Q: What does WC give for Mo2CoNi (Pmmm)?
A: The density of states within about 0.2 eV of the Fermi level is 0.828 states/eV per atom and the mean Fermi velocity is 3.320 10⁵ m/s.